Computed values

## (11-20)-oriented AlLaSi2 surface (space group No. 164), d_slab = 6.2 Å
BEEF-vdW results
work function: 4.02 eV

## InPd3 (space group No. 221), Bi_{Pd}, site fraction 1/24
DFT (LDA) results
substitution energy: -0.20 eV

## Fe2Na2OSe2 (space group No. 139), Fe_{i} (q = 0), supercell of 35 atoms
DFT-HSE06 results
net spin moment of the cell: 42 μB
largest spin moment on one atom: 3.526 μB

## SnPd4Ca2Ge3 (space group No. 115), Si_{Ge} (4-fold site), site fraction 1/12
MACE-MPA-0 (machine-learned potential) results
substitution energy: 0.05 eV

## AlFeBi2O6 (space group No. 148), Fe_{Bi} (q = 0), supercell size: 40 atoms, reference: pure elements
DFT-r2SCAN results
remark: not the ground state
formation energy: 0.45 eV

## Cu2PdHf2 (space group No. 127), Ni_{Pd}, site fraction 1/6
r²SCAN+rVV10 results
density of states within about 0.4 eV of the Fermi level: 0.707 states/eV per atom

## PdBi2MnO6 (space group R3), Fe substituting for Mn, 1 in 4
DFT-r2SCAN results
remark: not the ground state
lattice constant a: 5.650 Å
lattice constant c: 13.78 Å
mean distance from the doped site to its 6 nearest neighbours: 2.006 Å
change in volume per atom: 0.308 %

## (10-10)-oriented BiPd2 surface (space group No. 189), d_slab = 6.7 Å
r²SCAN+SOC results
density of states within about 0.2 eV of the Fermi level: 0.533 states/eV per atom